According to r²SCAN, SnNi (Pbam) has an average QTAIM atomic volume of Ni of 13.3 Å3 and an average QTAIM atomic volume of Sn of 19.4 Å3.

According to r²SCAN+rVV10, Cu₂Ba₂As₃ (Cmcm) has an average QTAIM atomic volume of Ba of 26.6 Å3, an average QTAIM atomic volume of Cu of 17.0 Å3 and an average QTAIM atomic volume of As of 28.8 Å3.

At the r²SCAN level, ZnRh₅Y₆ (Immm) shows a width of the hyperbolic frequency range of 0.00 eV and a mean ε2 over 800–2500 nm (interband only, no Drude term) of 34.

At the r²SCAN+rVV10 level, C₈H₈N₂O₄S₂ (P-1) shows an average QTAIM atomic volume of C of 10.5 Å3, an average QTAIM atomic volume of H of 5.7 Å3, an average QTAIM atomic volume of O of 18.8 Å3, an average QTAIM atomic volume of N of 17.0 Å3 and an average QTAIM atomic volume of S of 5.7 Å3.

According to r²SCAN+rVV10, C₈H₇CuIN₃ (P-1) has an average QTAIM charge of Cu of 0.62 e, an average QTAIM charge of C of 0.36 e, an average QTAIM charge of N of -1.31 e, an average QTAIM charge of H of 0.15 e and an average QTAIM charge of I of -0.60 e.

According to r²SCAN+rVV10 shifted to the HSE06 gap, YCeLiS₄ (Imma) has a refractive index along the a axis at 589 nm of 2.53, a refractive index for 589 nm light polarised parallel to the b-axis of 2.68 and a n_c(589 nm) of 2.68.

According to r²SCAN+U, orthorhombic WO₂ has a NN W–O separation of 1.97 Å.

At the r²SCAN level, Al₂Fe₁₅Zr₂ (R-3m) shows a main component V_zz of the EFG tensor at Zr of 6.65 ×10²¹ V/m², an electric field gradient asymmetry η at the zirconium nucleus of 0.00, a Zr quadrupolar coupling constant C_Q (absolute value) of 28.3 MHz, a highest NQR transition frequency for Zr of 8.49 MHz, a main component V_zz of the EFG tensor at Al of 0.98 ×10²¹ V/m² and an electric field gradient asymmetry η at the aluminum nucleus of 0.00.